Computed values

With r²SCAN with HSE06's shift, we obtain for S-Se-As glass (24 at.% Se and 7 at.% As, balance S) (remark: a learned potential made the glass; this method failed a lab check: Tauc gap, between like materials) a theoretical Tauc gap of 2.105 eV.

With r²SCAN with HSE06's shift, we obtain for amorphous Si94Al6 oxynitride with 87% N (remark: a learned potential made the glass) a theoretical Tauc gap of 4.726 eV and a refractive index at 633 nm of 1.974.

Calculations on SiCaON glass (35.9 at.% Si, 4.9 at.% Ca, 24.3 at.% O and 34.9 at.% N) with r²SCAN with HSE06's shift (remark: a learned potential made the glass) yield a theoretical Tauc gap of 4.756 eV and a refractive index at 633 nm of 1.842.

Calculations on tantalum aluminum silicon scandium oxide glass (Al/(Ta+Al+Si+Sc) = 0.13, Si/(Ta+Al+Si+Sc) = 0.09, Sc/(Ta+Al+Si+Sc) = 0.08) with r²SCAN with HSE06's shift (remark: a learned potential made the glass) yield a theoretical Tauc gap of 4.789 eV and a refractive index at 633 nm of 1.984.

Calculations on hafnium zirconium barium oxide glass (Hf0.79Zr0.15Ba0.06O1.94) with r²SCAN with HSE06's shift (remark: a learned potential made the glass) yield a theoretical Tauc gap of 5.393 eV and a refractive index at 633 nm of 2.083.

Calculations on amorphous Zr55Nb25Al20 oxide with r²SCAN with HSE06's shift (remark: a learned potential made the glass) yield a theoretical Tauc gap of 4.436 eV and a refractive index at 633 nm of 2.137.

Calculations on amorphous Sn64W20Al16 oxide with r²SCAN with HSE06's shift (remark: a learned potential made the glass) yield a theoretical Tauc gap of 3.411 eV and a refractive index at 633 nm of 1.977.

Calculations on amorphous Ge41As21Te22Se16 with r²SCAN with HSE06's shift (remark: a learned potential made the glass; this method failed a lab check: Tauc gap, between like materials) yield a theoretical Tauc gap of 0.563 eV.